First-principles data

| compound | space group | system | method | remark | result |
|---|---|---|---|---|---|
| Sc8Cd3Ag | C2/m | - | DFT-r2SCAN | - | average volume per atom 23 Å3/atom |
| dicobalt boride (Co$_2$B) | I4/mcm, No. 140 | palladium replacing cobalt, site fraction 1/16 | DFT-PBEsol | - | electronic DOS in a window of about ±0.4 eV centered on the Fermi energy 1.024 states/eV per atom; spin polarization P close to the Fermi level -46.01 %; M$_{tot}$ per cell 13.54 Bohr magnetons; largest on-site spin moment 1.209 Bohr magnetons |
| K1 Li2 Sb1 Se4 | I$\bar{4}$2m, No. 121 | bismuth replacing selenium, site fraction 1/16 | MS1 | doubtful: it includes the strain energy of another functional's geometry | substitution energy 1.9 eV |
| Al3 As1 N2 | P3m1, No. 156 | neutral aluminum interstitial, supercell size: 48 atoms | r²SCAN+SOC | - | electronic DOS in a window of about ±0.4 eV centered on the Fermi energy 0.117 states/eV per atom |
| Hg2SSe | I-42d | (110) surface, 10.6 Å film | DFT (LDA) | - | computed E$_{gap}$ 0.4 eV |
| magnesium cadmium zinc telluride MgCdZn$_2$Te$_4$ | R3m, No. 160 | neutral magnesium vacancy, supercell size: 32 atoms | DFT-HSE06 | doubtful: the moment doesn't fit the electron count, so bands are partly filled on this k-mesh | computed maximum gap around the Fermi energy 1.521 eV; computed HOMO-LUMO gap 0.000 eV; M$_{tot}$ per cell 0.750 Bohr magnetons; largest on-site spin moment 0.284 Bohr magnetons |
| B2 Ba1 Ge1 O6 | R$\bar{3}$, No. 148 | aluminum replacing germanium, site fraction 1/7 | DFT-HSE06 | - | computed maximum gap around the Fermi energy 5.328 eV; computed HOMO-LUMO gap 0.483 eV; M$_{tot}$ per cell 1 Bohr magnetons; largest on-site spin moment 0.095 Bohr magnetons |
| calcium copper nickel arsenide Ca$_3$Cu$_2$Ni$_2$As$_4$ | P$\bar{3}$m1, No. 164 | neutral nickel vacancy, supercell size: 33 atoms | DFT-HSE06 | - | electronic DOS in a window of about ±0.4 eV centered on the Fermi energy 0.306 states/eV per atom |